- amorphous In-Ga-Zn-O (In:Ga:Zn = 1:1:2), defect-free, quenched sample 7: LAK ΔSCF on r²SCAN geometries (remark: such values missed their lab check; a learned potential made the glass) Δ[E_B(O 1s) − E_B(In 3d)] (mean binding energies, relative to crystalline In₂O₃) 0.11 eV, Δ[E_B(O 1s) − E_B(Ga 2p)] (mean binding energies, relative to crystalline β-Ga₂O₃) -0.28 eV, Δ[E_B(O 1s) − E_B(Zn 2p)] (mean binding energies, relative to crystalline ZnO) -0.34 eV
- bare Pd(111), C atom (bonded to H and 2 C, and to Pd of the surface; one of 3 alike) of intact adsorbed pyridine, coverage 0.95 per nm²: RPBE ΔSCF on r²SCAN+rVV10 geometries (remark: its lab check passed, but had no case like this) C 1s core-level binding energy (CLBE, Fermi-level reference, aligned to one measured peak) 284.23 eV
- gaseous Zn(allyl)Me, name: (allyl)(methyl)zinc: binary-encounter-Bethe (BEB) theory on G0W0 levels//ωB97X-D3(BJ) (remark: this method missed its lab check) maximum total EI cross section 14.6 Å²
- HfSiO4 in I41/amd, Au on Hf's site: r²SCAN with HSE06 band edges (remark: spin-orbit coupling matters here, and is left out; less sure for a partly filled d or f shell; the host's gap may be too narrow) (0/1+) defect level above the top of the valence band 0.89 eV, (0/1+) defect level below the bottom of the conduction band 6.35 eV, (1−/0) defect level above the top of the valence band 1.81 eV, (1−/0) defect level below the bottom of the conduction band 5.44 eV, (2−/1−) defect level above the top of the valence band 2.89 eV, (2−/1−) defect level below the bottom of the conduction band 4.35 eV
- ferroelectric orthorhombic phase of ZrO₂ with 12.5% Ce on cation sites, the dopants filling neighbouring cation layers perpendicular to [100] one after another, stress-free, Zr28Ce4O64 cell, single domain, axis 1 the long one and 3 along the polarization as counted from fluorite: DFT-LDA (remark: not checked against measurements) piezoelectric constant e33 -2.41 C m⁻², piezoelectric constant e31 -1.17 C m⁻², piezoelectric constant e32 -1.99 C m⁻², piezoelectric constant e15 -0.12 C m⁻², piezoelectric constant e24 0.79 C m⁻²
- zincblende silicon carbide, Si-site W (W_Si), net spin 0 μB at charge +2 and 1 μB at charge +1: DD-r²SCAN (remark: such values missed their lab check) vertical emission energy for radiative electron capture at charge state +2 1.06 eV, vertical optical transition energy for electron ionization at q = +1 1.73 eV, classical (Franck-Condon) emission energy for radiative hole capture at charge +1 0.87 eV, vertical valence-band-to-defect transition energy, initial charge +2 1.54 eV
- Si dangling bond with two Si and one O back bonds near the Si(001)/Al₂O₃ interface, 0.6 Å into the Si from interface 2, the lower (001) face of Si against Al2O3, total charge 0, reaction: Si• + HF → Si-F + H: HSE06 hybrid DFT (remark: one path at one site in one model; the released atom ends up bonded, not free; an end point may not be fully relaxed; the path dips below its start; not checked against measurements) initial-state energy relative to the isolated neutral dangling bond and gas-phase HF -0.07 eV
- gaseous InCl3(PMe3), name: trichloro(trimethylphosphine)indium: binary-encounter-Bethe (BEB) theory on Hartree-Fock orbitals with an ωB97M-V threshold (remark: this method missed its lab check) maximum total EI cross section 24.0 Å²
- [TiO(H₃SiO₄)₂(OH)₂]2- (solvent: water), square pyramidal, singlet, ligand bound by 2 O, protonated at O ×6; ligand, in any protonation state: silicate: ωB97M-V/SMD//B3LYP-D4 with 12 explicit outer waters net IAO charge on the outer-sphere waters -0.32 e
- HCOO adsorbed on Ru(0001) already carrying 11.8 F adatoms per square nanometre, 1.02 nm² cell: optB88-vdW//rev-vdW-DF2 (remark: the same calculation in rev-vdW-DF2 missed its lab check on clean surfaces) formation energy E_f with respect to gaseous H₂O, CH₄ and H₂ 1.56 eV, adsorption energy relative to that on the clean surface (positive = destabilized) 1.03 eV
- SrTiO₃/BaZrO₃ superlattice (perovskite structure, (111) orientation), 1 and 1 cation planes in turn, stress-free: DFT (PBEsol) (remark: not checked against measurements) E − 0.5 E(perovskite SrTiO₃) − 0.5 E(perovskite BaZrO₃) 124.7 meV per formula unit
- freestanding ZrO₂ membrane with (001) faces and 6 cation layers, derived from the antipolar orthorhombic Pbca polymorph, indexed on a 10.1 × 5.3 × 5.1 Å cell, at +3% biaxial strain, bare: r²SCAN+rVV10 (remark: not checked against measurements; it may have no barrier to the lower form; only metastable) ⟨M–O⟩ bond length of 4-coordinated surface O atoms 2.29 Å, average Bader charge of 4-fold coordinated surface O -1.39 e